crystal, space group, system, functional, remark, result
TiBi, P4/nmm, "sheet, 1 layer", r2SCAN+D3(BJ), -, mean distance to the nearest neighbour 2.892 Å; height between the outermost atoms 4.612 Å; lattice constant a 3.494 Å
hexagonal MnNi5 (10-10), P-62m, 14.8 Å thick film, optB88-vdW, -, work function 4.18 eV
tetragonal Ga2Se2Te, I41md, "Pd_Ga center, sublattice concentration 1/12", r²SCAN, -, lattice constant a 7.300 Å; lattice constant c 10.79 Å; mean distance from the doped site to its 4 nearest neighbours 2.528 Å; change in volume per atom -1.452 %
orthorhombic Ba2CaF6 (010), Immm, 11.9 Å thick film, HISS, -, electron affinity 2.95 eV
orthorhombic La3Pd, Cmcm, "V_La^{0} center (15-fold site), cell size N_atoms = 24", r²SCAN, -, largest shift of a host atom 0.226 Å
monoclinic Pt4Au, C2/m, -, PET-OMat-S (machine-learned potential), -, bulk modulus 219 GPa
orthorhombic VPt2Pd6, Fmmm, -, HSE, -, theoretical band gap 0.00 eV
BiInNi2O6, R3, "Mg substituting for Bi, 1 in 4", GGA-PBEsol, -, density of states within about 0.4 eV of the Fermi level 0.400 states/eV per atom; spin polarisation near the Fermi level 0.67 %; net spin moment of the cell 5.018 μB; largest spin moment on one atom 0.548 μB
trigonal Pt5S4Se5Te, P3m1, "V_Pt^{0} center (site 4 of 5), cell size N_atoms = 45", r2SCAN+D3(BJ), -, density of states within about 0.4 eV of the Fermi level 0.293 states/eV per atom
hexagonal Y3FeAl3Sn2, P-62m, -, PET-OMat-S (machine-learned potential), -, shear modulus (Hill average) 42.25 GPa; Young's modulus (Hill average) 105.8 GPa; elastic constant C11 106.5 GPa; elastic constant C12 53.60 GPa; elastic constant C13 49.02 GPa; elastic constant C33 126.3 GPa
monoclinic AlB2N3, Pm, "Sb_N center (site 4 of 6), sublattice concentration 1/36", r2SCAN+D3(BJ)-ATM, doubtful: the cell isn't fully relaxed, substitution energy 10.28 eV
RbAuSeS2, C2/c, "(001) surface, 13.7 Å film", GGA-PBEsol, -, ionization energy 4.93 eV